Simulation summary

rev-vdW-DF2 gives the surface reaction CHCHCHCHC(ads) + O(ads) → CHCCHCHC(ads) + OH(ads) on Ru(10-11) a C–H distance in the transition state, breaking bond of 1.46 Å, a H–O distance in the transition state, forming bond of 1.40 Å, a magnitude of the imaginary frequency at the transition state in the rigid-slab approximation of 1608 cm⁻¹, a net QTAIM charge on the adsorbate in the transition state of -1.74 e and a ZPVE correction to the forward barrier height of -0.18 eV.